{"compound": "baddeleyite (zirconium dioxide)", "system": "iridium dopant on a zirconium site (IrZr), charge +1, spin 1, about C1 symmetry, nucleus: Zr with 7 O at 2.02 to 2.37 Å, 3.43 Å from the atom with the most spin", "method": "PBEsol on HSE06 geometries", "remark": "hardly checked against measurements for such a metal; the ground state is unsure; the isotropic part lacks core polarization", "axial ⁹¹Zr hyperfine coupling b (A∥ = a + 2b) [MHz]": -0.89}
{"compound": "anatase TiO2 with 1 In for Ti and 1 Ta for Ti in 16 formula units", "system": "lowest arrangement found, stress-free, space group Pm", "method": "r2SCAN+rVV10", "remark": "not checked against measurements", "share of O in the valence band edge": 0.96, "share of Ti in the conduction band edge": 0.98}
{"compound": "4H-silicon carbide", "space_group": "#186", "system": "magnesium dopant on a silicon site paired with a scandium dopant on a silicon site (MgSi–ScSi), 4H polytype, charge -1, spin 1, on the hexagonal site of Si and the quasi-cubic site of Si, about C1 symmetry, nucleus: C with 3 Si at 1.85 to 1.86 Å and 1 Mg at 2.14 Å, 3.3 Å from the atom with the most spin", "method": "hybrid DFT (HSE06)", "remark": "the ground state is unsure", "principal ¹³C hyperfine value (smallest in size) [MHz]": -1.72, "principal ¹³C hyperfine value (middle in size) [MHz]": -2.36, "principal ¹³C hyperfine value (largest in size) [MHz]": 72.8, "core-polarization part of the isotropic ¹³C hyperfine coupling [MHz]": -29.0}
{"compound": "C₂H₅(ads) → CH₃CH(ads) + H(ads) on Al-terminated D023-ZrAl₃(110)", "method": "harmonic transition-state theory on r2SCAN+rVV10//rev-vdW-DF2", "remark": "the same calculation in rev-vdW-DF2 missed its lab check on barriers", "log10 of the forward rate constant in s⁻¹ (200 °C)": 0.6, "log10 of the forward rate constant in s⁻¹ (300 °C)": 2.7, "log10 of the forward rate constant in s⁻¹ (400 °C)": 4.1, "log10 of the backward rate constant in s⁻¹ (300 °C, per site at unit coverages)": 1.3}
{"compound": "reaction RuCp2* → Ru(cyclo[CCHCHCHCH])(Cp)* + H* on Ru(0001) precovered with 7.5 CO per nm²", "system": "surface cell area 1.59 nm²", "method": "RPBE//rev-vdW-DF2", "energy of the transition state less that on the clean surface, both relative to the gas [eV]": 0.95}
{"compound": "C on O's site near the interface of amorphous Al2O3 on β-Ga2O3(-201)", "system": "at a depth of 3.4 Å inside the β-Ga₂O₃, measured from interface 1", "method": "DFT (r2SCAN)", "remark": "one site in one model; shallow levels aren't counted; includes a wider rearrangement of the stack; a more oxidized form may be more stable; its depth differs with its charge", "stable charge with the Fermi level at the VBM of β-Ga2O3 [e]": 4, "stable charge with the Fermi level at the CBM of β-Ga2O3 [e]": -1}
{"compound": "H2 adsorbed on Si-terminated Mo3Si(110) precovered with 17.7 H per nm²", "system": "1.35 nm² cell", "method": "rev-vdW-DF2", "remark": "this method missed its lab check on clean surfaces; an adsorbed state may be short-lived; the search may have missed a lower arrangement of the layer", "adsorption energy (negative if bound) [eV]": -0.22, "change in adsorption energy from the clean surface (positive if weaker) [eV]": 0.16}
{"compound": "amorphous indium zinc oxide with an atomic In:Zn ratio of 5:1", "system": "O atom (bonded to 2 In and 1 Zn; 1.64 Å from the defect) at interstitial H (charge +1; as a hydroxyl; nearest metals In at 2.5 Å, In at 2.6 Å, In at 2.7 Å, In at 2.8 Å and Zn at 2.9 Å)", "method": "DFT (r2SCAN)", "remark": "such values missed their lab check; a learned potential made the glass; the sign means little, as η is near 1", "quadrupole coupling C_Q of ¹⁷O [MHz]": 3.17, "field-gradient asymmetry η": 0.92}
{"compound": "reaction CrO₂Cl₂ + (CH₃)₂NNH₂ → CrO₂(CH₃N(CH₃)NH)Cl + HCl in the gas phase", "method": "PBE0-D3(BJ)//ωB97X-D3(BJ)", "remark": "the same calculation in ωB97M-V missed its lab check on activation energies; part of the path wasn't followed, so the barrier may be higher", "activation enthalpy at 298 K (from separated reactants, singlet path) [kJ/mol]": 13.3}
{"compound": "the reaction SiH4* → SiH3* + H* on Si-terminated TaSi2(10-12) precovered with 7.9 CH3O per nm²", "system": "1.53 nm² cell", "method": "harmonic transition-state theory on rev-vdW-DF2", "remark": "this method missed its lab check on clean surfaces' barriers; the surface itself rearranges; the layer rearranges into a lower form than its reference; an adsorbed state may be short-lived; it may split as it lands; the layer has a lower arrangement that the search missed; counts from the reactant's rearranged layer; the top may be too high, as its layer is in a higher form than the reactant's; the search may have missed a lower arrangement of the layer; may include a further rebuilding of the surface", "log10 of the forward rate constant in s⁻¹ (200 °C)": 7.9, "log10 of the forward rate constant in s⁻¹ (300 °C)": 8.3, "log10 of the forward rate constant in s⁻¹ (400 °C)": 8.5}
{"compound": "Y₂O₃(111) (bixbyite, hydroxylated, 3.1 bridging OH/nm²)", "system": "band of the antisymmetric Mo-O stretch of O bonded to Mo and Y (2 modes per cell) at the reacting site after the step O-H* + MoO2Cl2 → O-MoO2Cl* + HCl, cell area 1.9 nm²", "method": "DFT (PBEsol)", "remark": "the product may have lower forms", "mean length of the stretching bonds [Å]": 1.734}
{"compound": "amorphous phase of In-Ga-Zn-O with 1:2:1 cation stoichiometry", "system": "O atom (bonded to 1 In, 1 Ga and 1 Zn; to 2 In, 1 Ga and 1 Zn without the defect; 2.78 Å from the defect) at interstitial H (charge -1; as H on metal; nearest metals Zn at 1.6 Å, Ga at 1.8 Å, Ga at 2.6 Å, Ga at 3.2 Å and In at 3.2 Å)", "method": "DFT (r2SCAN)", "remark": "such values missed their lab check; a learned potential made the glass; usually not the lowest form at this charge; includes a lasting rearrangement of the glass", "quadrupole coupling C_Q of ¹⁷O [MHz]": 3.82, "field-gradient asymmetry η": 0.12}